Calculated properties

With optB88-vdW, we obtain for NiAs-type AlP [P63/mmc] an electronic density of states near the Fermi level (within about 0.4 eV) of 0.187 states/eV per atom.
With N12, we obtain for a phosphorus dopant on an oxygen site (next to 1 Ga and 2 Ge) in alpha-Ga4GeO8 [C2/m] (1 in 24) a total spin moment per cell of 1 μB and a maximum local spin moment of 0.368 μB.
With r²SCAN, we obtain for a platinum dopant on a nickel site in Mn2IrCo2NiGa2 [P-4m2] (1 in 4) an electronic density of states near the Fermi level (within about 0.4 eV) of 0.430 states/eV per atom, a spin polarisation in the vicinity of the Fermi level of 26.91 %, a total spin moment per cell of 37.71 μB and a maximum local spin moment of 3.463 μB.
Calculations on a thin film exposing the (110) face of Ir2CoZn (about 8 Å thick, with Fe for the outermost Co) with PBEsol yield a mean nearest-neighbour (NN) spacing of 2.534 Å, a thickness excluding van der Waals radii of 6.004 Å and a nearest-neighbor distance between a substituted site and the rest of the film of 2.480 Å.
With PBEsol, we obtain for a thin film exposing the (11-20) face of MnCuGa (about 8 Å thick, with Ag for the outermost Cu) a theoretical bandgap energy of 0.0 eV.
With r²SCAN, we obtain for a molybdenum dopant on a cobalt site in CsCl-type CoSi (1 in 16) an a-axis lattice constant of 2.780 Å, an average distance from the dopant site to its 8 nearest neighbors of 2.462 Å and a change in average atomic volume of 1.832 %.
With LDA, we obtain for MoNi4(100) surface [I4/m] (5.7 Å film) (remark: doubtful: it includes the strain energy of another functional's geometry) a γ_surf of 3.5 J/m².
Calculations on YGa4(100) surface [Imma] (4.4 Å film) with PBEsol yield an electronic density of states near the Fermi level (within about 0.2 eV) of 0.443 states/eV per atom.